Simulation summary

a single Ag adatom at an A step (with a square microfacet) of Rh(111) by transition-state theory on PBEsol (remark: the same calculation in r2SCAN+rVV10 missed its lab check on barriers) -> rate per path of hopping on the terrace (25 °C) 3.9e+10 s⁻¹
In monomer at a close-packed step on Ni(100) by transition-state theory on RPBE (remark: the same calculation in r2SCAN+rVV10 missed its lab check on barriers) -> rate per path of hopping on the terrace (25 °C) 3.7e+08 s⁻¹, rate per path of hopping on the terrace (100 °C) 2.1e+09 s⁻¹, rate per path of hopping on the terrace (250 °C) 1.5e+10 s⁻¹, rate per path of hopping on the terrace (400 °C) 4.3e+10 s⁻¹
a single Pt adatom at a B step (with a triangular microfacet) of Hf(0001) by transition-state theory on r2SCAN+rVV10 with PBEsol's prefactor (remark: this method missed its lab check on barriers; the slab's magnetism may be an artefact) -> rate per path of hopping on the terrace (25 °C) 1.9e+07 s⁻¹, rate per path of hopping on the terrace (100 °C) 2e+08 s⁻¹, rate per path of hopping on the terrace (250 °C) 2.8e+09 s⁻¹, rate per path of hopping on the terrace (400 °C) 1.2e+10 s⁻¹
Au monomer at a close-packed step on Nb(110) by transition-state theory on PBEsol (remark: the same calculation in r2SCAN+rVV10 missed its lab check on barriers) -> rate per path of hopping on the terrace (25 °C) 290000 s⁻¹, rate per path of hopping on the terrace (100 °C) 5.8e+06 s⁻¹, rate per path of hopping on the terrace (250 °C) 1.8e+08 s⁻¹, rate per path of hopping on the terrace (400 °C) 1.2e+09 s⁻¹
individual Pt adatom at the Os(0001) B-step with triangular microfacets by transition-state theory on r2SCAN+rVV10 (remark: this method missed its lab check on barriers) -> rate per path of hopping on the terrace (25 °C) 240000 s⁻¹, rate per path of hopping on the terrace (100 °C) 6e+06 s⁻¹, rate per path of hopping on the terrace (250 °C) 2.3e+08 s⁻¹, rate per path of hopping on the terrace (400 °C) 1.8e+09 s⁻¹
lone Sn adatom at a square-microfaceted A step on Pd(111) by transition-state theory on RPBE with PBEsol's prefactor (remark: the same calculation in r2SCAN+rVV10 missed its lab check on barriers; the slab's magnetism may be an artefact; only a scale, as the barrier is under 3 kT) -> rate per path of hopping on the terrace (250 °C) 1.5e+11 s⁻¹, rate per path of hopping on the terrace (400 °C) 2.6e+11 s⁻¹
lone Co adatom at a square-microfaceted A step on Au(111) by transition-state theory on PBEsol with r2SCAN+rVV10's prefactor (remark: the same calculation in r2SCAN+rVV10 missed its lab check on barriers; only a scale, as the barrier is under 3 kT) -> rate per path of hopping on the terrace (250 °C) 1.5e+11 s⁻¹, rate per path of hopping on the terrace (400 °C) 2.5e+11 s⁻¹
lone In adatom at a square-microfaceted A step on Ag(111) by transition-state theory on r2SCAN+rVV10 (remark: this method missed its lab check on barriers; only a scale, as the barrier is under 3 kT) -> rate per path of hopping on the terrace (25 °C) 1.5e+11 s⁻¹, rate per path of hopping on the terrace (100 °C) 2.1e+11 s⁻¹, rate per path of hopping on the terrace (250 °C) 3.2e+11 s⁻¹, rate per path of hopping on the terrace (400 °C) 4.1e+11 s⁻¹
individual Ti adatom at the Pt(111) B-step with triangular microfacets by transition-state theory on r2SCAN+rVV10 with PBEsol's prefactor (remark: this method missed its lab check on barriers; the adatom is metastable, as it's lower once it enters or rearranges the surface; the slab's magnetism may be an artefact) -> rate per path of hopping on the terrace (25 °C) 7.3e+08 s⁻¹, rate per path of hopping on the terrace (100 °C) 4.1e+09 s⁻¹, rate per path of hopping on the terrace (250 °C) 2.9e+10 s⁻¹, rate per path of hopping on the terrace (400 °C) 8.7e+10 s⁻¹
individual Ag adatom at the Zr(0001) B-step with triangular microfacets by transition-state theory on PBEsol (remark: the same calculation in r2SCAN+rVV10 missed its lab check on barriers; only a scale, as the barrier is under 3 kT) -> rate per path of hopping on the terrace (25 °C) 2.7e+11 s⁻¹, rate per path of hopping on the terrace (100 °C) 3.7e+11 s⁻¹, rate per path of hopping on the terrace (250 °C) 5.4e+11 s⁻¹, rate per path of hopping on the terrace (400 °C) 6.5e+11 s⁻¹
individual Al adatom at the Zn(0001) B-step with triangular microfacets by transition-state theory on r2SCAN+rVV10 (remark: this method missed its lab check on barriers; the adatom is metastable, as it's lower once it enters or rearranges the surface; probably depends on the cell's size; the prefactor is assumed, and may be tenfold off) -> rate per path of hopping on the terrace (25 °C) 8.7e+10 s⁻¹, rate per path of hopping on the terrace (100 °C) 1.9e+11 s⁻¹
Pt monomer at a close-packed step on Ir(100) by transition-state theory on r2SCAN+rVV10 (remark: this method missed its lab check on barriers) -> rate per path of hopping on the terrace (25 °C) 6.3e-06 s⁻¹, rate per path of hopping on the terrace (100 °C) 0.021 s⁻¹, rate per path of hopping on the terrace (250 °C) 210 s⁻¹, rate per path of hopping on the terrace (400 °C) 35000 s⁻¹
lone Mn adatom at a square-microfaceted A step on Mg(0001) by transition-state theory on PBEsol with r2SCAN+rVV10's prefactor (remark: the same calculation in r2SCAN+rVV10 missed its lab check on barriers; the adatom is metastable, as it's lower once it enters or rearranges the surface; only a scale, as the barrier is under 3 kT) -> rate per path of hopping on the terrace (25 °C) 5.8e+11 s⁻¹, rate per path of hopping on the terrace (100 °C) 6.8e+11 s⁻¹, rate per path of hopping on the terrace (250 °C) 8.1e+11 s⁻¹, rate per path of hopping on the terrace (400 °C) 9e+11 s⁻¹
single Fe adatom at a close-packed step of fcc Co(100) by transition-state theory on RPBE (remark: the same calculation in r2SCAN+rVV10 missed its lab check on barriers) -> rate per path of hopping on the terrace (25 °C) 280 s⁻¹, rate per path of hopping on the terrace (100 °C) 29000 s⁻¹, rate per path of hopping on the terrace (250 °C) 5.8e+06 s⁻¹, rate per path of hopping on the terrace (400 °C) 1.1e+08 s⁻¹
Bi monomer at a close-packed step on V(110) by transition-state theory on PBEsol (remark: the same calculation in r2SCAN+rVV10 missed its lab check on barriers; the adatom is metastable, as it's lower once it enters or rearranges the surface) -> rate per path of hopping on the terrace (25 °C) 3.9e+10 s⁻¹
single Al adatom at an A-type step on Al(111) with 50% Zn in the edge row, at every other site by transition-state theory on r2SCAN+rVV10 (remark: this method missed its lab check on barriers; the adatom is metastable, as it's lower once it enters or rearranges the surface; the added element's arrangement is assumed; only a scale, as the barrier is under 3 kT) -> rate per path of hopping on the terrace (25 °C) 9.3e+11 s⁻¹, rate per path of hopping on the terrace (100 °C) 1.2e+12 s⁻¹, rate per path of hopping on the terrace (250 °C) 1.5e+12 s⁻¹, rate per path of hopping on the terrace (400 °C) 1.7e+12 s⁻¹
a single Al adatom at a close-packed step of Ta(110) by transition-state theory on PBEsol (remark: the same calculation in r2SCAN+rVV10 missed its lab check on barriers) -> rate per path of hopping on the terrace (25 °C) 3.7e+06 s⁻¹, rate per path of hopping on the terrace (100 °C) 6.2e+07 s⁻¹, rate per path of hopping on the terrace (250 °C) 1.5e+09 s⁻¹, rate per path of hopping on the terrace (400 °C) 9.1e+09 s⁻¹
a single Ru adatom at an A step (with a square microfacet), with W in every third site of its edge, of Ru(0001) by transition-state theory on PBEsol (remark: the same calculation in r2SCAN+rVV10 missed its lab check on barriers; the added element's arrangement is assumed) -> rate per path of hopping on the terrace (25 °C) 2.3 s⁻¹, rate per path of hopping on the terrace (100 °C) 640 s⁻¹, rate per path of hopping on the terrace (250 °C) 390000 s⁻¹, rate per path of hopping on the terrace (400 °C) 1.4e+07 s⁻¹